Computed values

DFT-PBEsol run on chalcopyrite AgTlSe2 (space group I-42d) finished: lowest optical phonon frequency at Γ (imaginary shown as negative) = 26.98 cm⁻¹
MACE-MPA-0 (machine-learned potential) run on AgLaBaO4 (space group I4mm, no. 107) finished: lowest optical phonon frequency at Γ (imaginary shown as negative) = -67.27 cm⁻¹
MACE-MPA-0+D3(BJ) (machine-learned potential) run on ordered Cd0.8Hg0.2Se (space group R3m, no. 160), pressure: 2 GPa finished: lowest optical phonon frequency at Γ (imaginary shown as negative) = 12.70 cm⁻¹
DFT-PBEsol run on Ag3Na3Sb2 (space group R-3m, no. 166), +2% uniaxial deformation along [0001], cell otherwise fixed finished: lowest optical phonon frequency at Γ (imaginary shown as negative) = 42.50 cm⁻¹
DFT-PBEsol run on Al9LaCa2 (space group R-3m, no. 166) finished: lowest optical phonon frequency at Γ (imaginary shown as negative) = 99.77 cm⁻¹, e-ph resistivity at room temperature (I ∥ ab) = 30.04 μΩ-cm, phonon-limited resistivity along the c axis at room temperature = 36.60 μΩ-cm, λ_ep = 0.475, electron mean free path λ (300 K) = 6.133 nm
PET-MAD-S 1.6 (machine-learned potential) run on Cu3TaS3Se (space group R3m) finished: lowest optical phonon frequency at Γ (imaginary shown as negative) = 73.08 cm⁻¹, lattice thermal conductivity (κ_xx + κ_yy + κ_zz)/3 at room temperature = 4.411 W m⁻¹ K⁻¹, in-plane (⊥ c) lattice thermal conductivity at room temperature = 4.250 W m⁻¹ K⁻¹, lattice thermal conductivity in the c direction at room temperature = 4.731 W m⁻¹ K⁻¹, direction-averaged lattice contribution to the thermal conductivity at room temperature with every element isotopically pure = 4.441 W m⁻¹ K⁻¹
N12 run on ordered Hg0.5Zn0.5Te (space group I-42d, no. 122) finished: lowest optical phonon frequency at Γ (imaginary shown as negative) = 30.42 cm⁻¹
DFT-PBEsol run on YCuTl5 (space group P4/mmm) finished: lowest optical phonon frequency at Γ (imaginary shown as negative) = 42.73 cm⁻¹
DFT-PBEsol run on CdSiN2 (space group I-42d, no. 122), (001) in-plane biaxial strain of +2.4% finished: lowest optical phonon frequency at Γ (imaginary shown as negative) = 119.4 cm⁻¹, average electronic part of the relative permittivity = 5.925, direction-averaged n(0) = 2.434, n_e − n_o = -0.072
vdW-DF-C09 run on Si2Te (space group Cmcm), at 2 GPa finished: lowest optical phonon frequency at Γ (imaginary shown as negative) = 13.89 cm⁻¹
DFT-PBEsol run on Mn2CaAs2 (space group P-3m1, no. 164) (remark: not the ground state) finished: lowest optical phonon frequency at Γ (imaginary shown as negative) = 103.2 cm⁻¹
DFT (r2SCAN) run on Li2Ge (space group Cmcm, no. 63) finished: lowest optical phonon frequency at Γ (imaginary shown as negative) = -39.36 cm⁻¹